{"compound": "MgZn4O5", "space_group": "R3m", "system": "under biaxial strain of +2% in the (10-10) plane", "method": "PBEsol", "electron effective mass m* [mₑ]": 0.17}
{"compound": "HfTiSi2O8", "space_group": "I-4m2", "system": "under biaxial strain of +2.4% in the (001) plane", "method": "PBEsol", "remark": "doubtful: the k-points may have missed a band edge, or a crossing of bands", "electron effective mass m* [mₑ]": 3.80}
{"compound": "PbGeO2", "space_group": "P4/nmm", "method": "r2SCAN+rVV10", "electron effective mass m* [mₑ]": 0.37}
{"compound": "double perovskite LiSr2ReO6", "space_group": "Fm-3m", "system": "+3% strain applied along the [111] axis", "method": "r²SCAN", "electron effective mass m* [mₑ]": 0.99}
{"compound": "NiO", "space_group": "R-3m", "system": "-2.4% uniaxial strain along [0001]", "method": "revPBE", "remark": "doubtful: the k-points may have missed a band edge, or a crossing of bands", "electron effective mass m* [mₑ]": 1.01}
{"compound": "Li5FBr4", "space_group": "I4/mmm", "method": "PBE", "electron effective mass m* [mₑ]": 0.41}
{"compound": "SrSnO3", "space_group": "Cmmm", "system": "in the SrTiO3 lattice", "method": "PBE", "electron effective mass m* [mₑ]": 0.26}
{"compound": "TiSiO4", "space_group": "Cmmm", "method": "r²SCAN", "electron effective mass m* [mₑ]": 0.87}
{"compound": "CaTiO3", "space_group": "Pm-3m", "system": "in the PbTiO3 lattice", "method": "PBEsol", "electron effective mass m* [mₑ]": 0.56}
{"compound": "WSeS", "space_group": "P-6m2", "system": "-2.4% biaxial strain in the (0001) plane", "method": "GFN1-xTB (tight binding)", "electron effective mass m* [mₑ]": 0.66}
{"compound": "Pb2CaI6", "space_group": "P3m1", "method": "r2SCAN+D3(BJ)", "electron effective mass m* [mₑ]": 0.37}
{"compound": "CdZn3O4", "space_group": "Cm", "system": "under biaxial strain of +2% in the (100) plane", "method": "PBEsol", "remark": "doubtful: the gap is so narrow that the bands may be inverted", "electron effective mass m* [mₑ]": 0.07}
{"compound": "Pb2CdWO6", "space_group": "Imm2", "method": "r²SCAN", "electron effective mass m* [mₑ]": 1.86}
{"compound": "InGaSe2", "space_group": "P-6m2", "method": "PBEsol", "electron effective mass m* [mₑ]": 0.08}
{"compound": "AlSb", "space_group": "F-43m", "system": "in the GaSb lattice", "method": "LDA (VWN)", "remark": "doubtful", "electron effective mass m* [mₑ]": 0.07, "experiment": "unstrained AlSb (F-43m): electron mass = 0.3 m_e (optical)"}
{"compound": "InGa2AlO6", "space_group": "Cm", "system": "+2% uniaxial strain along [010]", "method": "LDA", "electron effective mass m* [mₑ]": 0.25}
{"compound": "hexagonal LiO", "space_group": "P63/mmc", "system": "+1.5% (0001) biaxial strain, out-of-plane dimension fixed", "method": "LDA", "electron effective mass m* [mₑ]": 0.92}
{"compound": "MgSn2O3", "system": "2D sheet, ε_xx = +4%, other strain components zero, x ∥ shortest lattice vector", "method": "r²SCAN", "electron effective mass m* [mₑ]": 0.84}
{"compound": "Hf2ZrS6", "system": "2D sheet", "method": "GLLB-SC", "remark": "doubtful", "electron effective mass m* [mₑ]": 0.48}
{"compound": "LaBiAl2O6", "space_group": "P42/mcm", "method": "LDA", "electron effective mass m* [mₑ]": 0.43}
{"compound": "YCuSe2", "space_group": "P21/c", "system": "+3% (100) biaxial strain, out-of-plane dimension fixed", "method": "PBEsol", "electron effective mass m* [mₑ]": 0.19}
{"compound": "CdZnSeTe", "space_group": "Pm", "system": "-2% biaxial strain in the (001) plane", "method": "PBEsol+D3", "electron effective mass m* [mₑ]": 0.07}
{"compound": "Ga7AlP8", "space_group": "P-4m2", "system": "under biaxial strain of -2.4% in the (001) plane", "method": "r2SCAN+D3(BJ)", "electron effective mass m* [mₑ]": 0.32}
{"compound": "Li6S2ClI", "space_group": "P4/mmm", "method": "r²SCAN", "remark": "doubtful", "electron effective mass m* [mₑ]": 0.40}